Computed values

* Si (silicon) [Fd-3m], shear plane (111), shear direction [11-2], remaining stresses zero: HSE06 on r2SCAN geometries (remark: on a coarse k-mesh that may miss the band edges) bandgap at the r2SCAN peak stress 0.00 eV
* AlN (aluminum nitride) [P63mc], ordered alloy with carbon at a site fraction x = 1/8 on the aluminum sublattice, wurtzite, charge-neutral Al7CN8 supercell, space group P3m1, (10-10)[-12-10] shear, other stress components relaxed: r2SCAN meta-GGA (remark: run without spin, though a magnetic state lies lower at the highest stress; on a k-mesh that may miss the band edges) calculated energy gap between the highest occupied and lowest unoccupied states at 17.5% shear strain (vanishing if the guest species supplies carriers) 0.00 eV, calculated energy gap between the highest occupied and lowest unoccupied states at 19.2% shear strain (vanishing if the guest species supplies carriers) 0.00 eV, calculated energy gap between the highest occupied and lowest unoccupied states at 21% shear strain (vanishing if the guest species supplies carriers) 0.00 eV, calculated energy gap between the highest occupied and lowest unoccupied states at 22.8% shear strain (vanishing if the guest species supplies carriers) 0.00 eV, calculated energy gap between the highest occupied and lowest unoccupied states at 24.5% shear strain (vanishing if the guest species supplies carriers) 0.00 eV
* C (carbon) [Fd-3m], strained along the (100) plane normal, no lateral cell relaxation: HSE06 on r2SCAN geometries (remark: past the first instability in r2SCAN; on a coarse k-mesh that may miss the band edges) bandgap at the r2SCAN peak stress 0.18 eV